Calculated properties

- reaction Mo(N(CH3)2)4* → Mo(N(CH3)2)3* + N(CH3)2* on Si-terminated tetragonal MoSi2(112) precovered with 6.1 Cl per nm², 1.65 nm² cell: harmonic transition-state theory on r2SCAN+rVV10//rev-vdW-DF2 (remark: the same calculation in rev-vdW-DF2 missed its lab check on clean surfaces' barriers; the surface itself rearranges; the layer rearranges into a higher form than its reference, and a lower one may exist; the search may have missed a lower arrangement of the layer; may include a further rebuilding of the surface; any barrier to entering the layer is left out; may be too fast, as any rise to the separated fragments isn't counted) log₁₀ of the reaction probability per gas-surface collision at 300 °C, without blocking by the layer -10.8
- substrate-free ZrO₂ film 8 cation layers thick, cut parallel to the (100) plane of the tetragonal P42/nmc crystal, indexed on a 3.6 × 3.6 × 5.2 Å cell, with 3 × (O replaced by 2 F) on each face per 37 Å² cell: PBEsol on r2SCAN+rVV10 geometries (remark: not checked against measurements; it may have no barrier to the lower form; only metastable) E_surf (mean of both faces, relative to the crystal and free HF and H2O at 0 K) -0.75 J/m2, energy measured from bulk monoclinic (P21/c) and reservoirs of free HF and H₂O at 0 K -141.4 meV per cation, absolute value of the vacuum-level discontinuity across the film 0.11 eV
- LuPtIn (space group P6̄2m, No. 189), r2SCAN structure: LAK + Boltzmann transport with a constant mean free path (remark: not checked against measurements) transverse orbital magnetoresistance ratio averaged over three axes for field times mean free path of 100 T nm 3.1 %, transverse orbital magnetoresistance ratio averaged over three axes for field times mean free path of 1000 T nm 52 %, orbital LMR at B × MFP = 100 T nm (mean of three axes) 1.1 %, orbital LMR at B × MFP = 1000 T nm (mean of three axes) 18 %
- ZnTe (space group F-43m), interstitial F, with the pure elements as reservoirs: HSE06 (remark: a lower state may be missing; not checked against measurements) E_form (EF at midgap) -2.21 eV, favored charge state for the Fermi level at the gap center -1 e, formation energy at the VBM for charge state +1 -1.66 eV, formation energy at the VBM for charge state -1 -1.05 eV